Calculated properties

## Ti5Si3N (#193)
r2SCAN results
density ρ: 4.59 g/cm3
E_hull (compound itself excluded from the hull): -23 meV per atom
cohesion energy: 5.79 eV/atom
D(E_F): 0.43 per eV per atom

## ZrFeP (Pnma)
r2SCAN results
signed spin polarisation of the current (majority +, minority −): 0.0 %
minimum plasma frequency over all directions: 1.78 eV
largest principal value of the plasma frequency tensor: 2.06 eV
resistivity scaling figure of merit ρ_0 × λ: 31.9 10⁻¹⁶ Ω m²
best-axis ρλ product: 29.4 10⁻¹⁶ Ω m²
worst-axis ρλ product: 37.5 10⁻¹⁶ Ω m²